Calculated properties

Co2Pd2PtMn4 (space group C2/m) by MACE-MPA-0 (machine-learned potential) → bulk modulus K 125 GPa
Pt3S2Se2Te2 (space group P3m1), N_{S} defect (site 2 of 2), substituted fraction x = 1/8 by HSE06+D3(BJ) → density of states within about 0.4 eV of the Fermi energy 0.129 states/eV per atom
N3NbZr3 (space group Cmcm), (110) face, 12.6 Å thick film by r²SCAN → density of states within about 0.2 eV of the Fermi energy 0.658 states/eV per atom
Sc2IrCrO8 (space group Cmmm), neutral Sc vacancy, 24-atom cell by HSE → total magnetization of the cell 1 Bohr magnetons, max. atomic spin moment ms 1.471 Bohr magnetons
Au3Sb2 (space group Ibam), Ga_{Sb} defect, substituted fraction x = 1/12 by DFT-LDA → density of states within about 0.4 eV of the Fermi energy 0.399 states/eV per atom
AgAu3S4Sn2Te2 (space group P1) by GGA-PBEsol → formation energy per atom -0.09 eV/atom
Ti3Co4Al (space group P4/mmm), Pb substituting for Al, 1 in 4 by v2-sregTM → density of states within about 0.4 eV of the Fermi energy 0.496 states/eV per atom, spin polarisation near the Fermi level 76.14 %, total magnetization of the cell 12.85 Bohr magnetons, max. atomic spin moment ms 1.040 Bohr magnetons
PS4Sc, sheet by DFT-LDA → VBM depth below vacuum 6.52 eV
RbAgH2Br4 (space group I222) by GGA-PBEsol → mean atomic volume 27.1 Å³ per atom
CaSnZn (space group F-43m), (110) face, 7.0 Å thick film by optB88-vdW → EA 3.90 eV
Na3Te4V (space group R3m) by PET-MAD-S 1.6 (machine-learned potential) → mean atomic volume 30.7 Å³ per atom
Ti2Mo3Si4 (space group P21/c) by r2SCAN+SOC → density of states within about 0.4 eV of the Fermi energy 0.649 states/eV per atom
Au6ScZr2 (space group C2/m), (100) face, 8.6 Å thick film by SG4 → vacuum work function 3.69 eV
InPd2Zn (space group Fm-3m), (110) face, 11.1 Å thick film by HSE (remark: doubtful: it includes the strain energy of another functional's geometry) → E_surf 1.05 J/m²
Ti3W (space group Cmcm), neutral v_{W} defect, 32 atoms/cell by GGA-PBEsol → density of states within about 0.4 eV of the Fermi energy 1.412 states/eV per atom
BaCaCdPAs (space group Cmc21), (100) surface, 8.7 Å film by r²SCAN → EA 2.69 eV
AsIn2P (space group Pmn21), (100) face, 10.6 Å thick film by GGA-PBEsol → EA 4.15 eV
florenskyite (FePTi), (001) face, 6.7 Å thick film by GGA-PBEsol → vacuum work function 3.86 eV
COTi2 (space group I41/amd), N_{C} defect, substituted fraction x = 1/8 by HSE → density of states within about 0.4 eV of the Fermi energy 0.273 states/eV per atom
CaSiN2 (space group Pna21), C substituting for N (site 1 of 2), 1 in 16 by SevenNet-l3i5+D3(BJ) (machine-learned potential) → substitution energy 3.48 eV
Br6Cs2Ta (space group Fm-3m), (110) face, 15.1 Å thick film by GGA-PBEsol → vacuum work function 3.83 eV
As2HfMn4 (space group P42/mnm), (100) face, 3.5 Å thick film by GGA-PBEsol (remark: doubtful) → E_surf 2.03 J/m²
CoFe5Pt2 (space group I4/mmm), neutral v_{Pt} defect, 32 atoms/cell by GGA-PBEsol → mean outward NN displacement Δr around the defect -0.064 angstrom, maximum host-atom displacement 0.080 angstrom
Ag2Ba2Sn, (010) film, thickness: approx. 13 Å, indexing: ordered cell, substitution: Zn for outermost Ag by r²SCAN → density of states within about 0.2 eV of the Fermi energy 0.438 states/eV per atom
Al2CaO4 (space group P21/m), substitutional vanadium impurity at the calcium site, substituted fraction x = 1/4 by r²SCAN → substitution energy 3.68 eV
SnTe2 (space group P-3m1), (0001) face, 11.3 Å thick film by HSE → vacuum work function 5.07 eV
Mo15Nb (space group Pm-3m), neutral Nb_{Mo} defect (site 1 of 4), 32-atom simulation cell, Nb-rich chemical potentials by HSE (remark: doubtful: it includes the strain energy of another functional's geometry) → defect formation enthalpy ΔHf -0.55 eV
C3SiZr4 (space group P63/mmc) by r²SCAN (remark: doubtful) → density of states within about 0.4 eV of the Fermi energy 0.201 states/eV per atom
NaSe2 (space group I-42d), S substituting for Se (4-fold site), 1 in 32 by DFT-LDA (remark: doubtful: it includes the strain energy of another functional's geometry) → substitution energy -0.21 eV
P2SeTeY2 (space group P-1) by HSE → calculated energy band gap 0.00 eV
Ag2Ca4GaZn (space group R-3m), Au_{Ag} defect, substituted fraction x = 1/8 by HSE → density of states within about 0.4 eV of the Fermi energy 0.507 states/eV per atom
PoSn (space group F-43m) by GGA-PBEsol → formation energy per atom 0.15 eV/atom